crystal  symmetry  case  theory  remark  result
GaAs  No. 216  Mg_Ga substitutional defect at a 90° Shockley partial with Ga core, Burgers vector 1/6⟨112⟩, line along ⟨110⟩, glide plane (111), core structure: glide set, with the double-period reconstruction, one defect per 16.0 Å of line  HSE06 on r2SCAN geometries  not checked against measurements  thermodynamically stable defect charge state at the core, midgap Fermi level 1 e; stable q (bulk site, EF − EV = Eg/2) -1 e
extra Li atom in borosilicate glass with four B to 15 Si  -  Fermi level at mid-gap  PBEsol on r2SCAN geometries  not checked against measurements; the glass is a bond-switching model  minimum-energy charge state q 1 e
yttrium interstitial in methylated silica glass (SiCOH) with two methyls per three silicon atoms  -  Fermi level at mid-gap  r²SCAN  not checked against measurements; the glass is a bond-switching model; a higher charge may be more stable  minimum-energy charge state q 1 e
Na atom inserted into amorphous Ta2O5  -  Fermi level at mid-gap  r²SCAN  not checked against measurements; a learned potential made the glass  minimum-energy charge state q 1 e
an extra Sn atom in organosilicate glass (SiCOH) with CH2 as a quarter of its bridges  -  Fermi level at mid-gap  HSE06 on r2SCAN geometries  not checked against measurements; the glass is a bond-switching model; no lower charge was tried  minimum-energy charge state q 0.00 e
an extra Zn atom in densified amorphous SiO2  -  Fermi level at mid-gap  DD-PBE0 on r2SCAN geometries  not checked against measurements; the glass is a bond-switching model; no lower charge was tried  minimum-energy charge state q 2 e
an extra K atom in amorphous Nb2O5  -  Fermi level at mid-gap  PBEsol on r2SCAN geometries  not checked against measurements; a learned potential made the glass  minimum-energy charge state q 1 e
Li atom inserted into amorphous La2Si2O7  -  Fermi level at mid-gap  r²SCAN  not checked against measurements; a learned potential made the glass  minimum-energy charge state q 1 e
extra Ru atom in borosilicate glass with four B to 15 Si  -  Fermi level at mid-gap  r²SCAN  not checked against measurements; the glass is a bond-switching model  minimum-energy charge state q 1 e
an extra Ga atom in organosilicate glass (SiCOH) with one methyl group to each Si  -  Fermi level at mid-gap  PBEsol on r2SCAN geometries  not checked against measurements; the glass is a bond-switching model  minimum-energy charge state q 1 e
Ru atom inserted into amorphous Ta2O5  -  Fermi level at mid-gap  HSE06 on r2SCAN geometries  not checked against measurements; a learned potential made the glass  minimum-energy charge state q 3 e
Zn atom inserted into amorphous TiO2  -  Fermi level at mid-gap  DD-PBE0 on r2SCAN geometries  not checked against measurements; a learned potential made the glass  minimum-energy charge state q 2 e
Si  Fd-3m  Co on Si's site at the Frank partial of interstitial type, Burgers vector 1/3⟨111⟩, line along ⟨110⟩, fault plane (111), core structure: 5/7 ring, with every atom fourfold, one defect per 15.4 Å of line  HSE06 on r2SCAN geometries  not checked against measurements  thermodynamically stable defect charge state at the core, midgap Fermi level 0.00 e; stable q (bulk site, EF − EV = Eg/2) -1 e; ε(+1/0) − E_VBM,bulk at the core 0.25 eV; Fermi level above the bulk VBM at which the defect in the bulk changes between charge states +1 and 0 0.16 eV; Fermi level above the bulk VBM at which the defect in the bulk changes between charge states 0 and -1 0.53 eV; Fermi level above the bulk VBM at which the defect in the bulk changes between charge states -1 and -2 0.93 eV
SiC  No. 186  Al interstitial at the Si-core 90° basal Shockley partial dislocation, 4H polytype, Burgers vector 1/3⟨1-100⟩, line along ⟨11-20⟩, glide plane (0001), core structure: glide set, with the double-period reconstruction, one defect per 12.3 Å of line  HSE06 on r2SCAN geometries  not checked against measurements  thermodynamically stable defect charge state at the core, midgap Fermi level 1 e; stable q (bulk site, EF − EV = Eg/2) 3 e; ε(+3/+1) − E_VBM,bulk at the core 1.18 eV; ε(+1/0) − E_VBM,bulk at the core 2.20 eV; ε(0/-1) − E_VBM,bulk at the core 2.32 eV; Fermi level above the bulk VBM at which the defect in the bulk changes between charge states +3 and +1 2.18 eV
Cu-atom interstitial in amorphous SiCN:H film material with hydrogen concentration of 39 at.%  -  Fermi level at mid-gap  r2SCAN+rVV10 on r2SCAN geometries  not checked against measurements; the glass is a bond-switching model; no lower charge was tried  minimum-energy charge state q -1 e
Li atom inserted into amorphous GeO2  -  Fermi level at mid-gap  r2SCAN+rVV10 on r2SCAN geometries  not checked against measurements; a learned potential made the glass  minimum-energy charge state q 1 e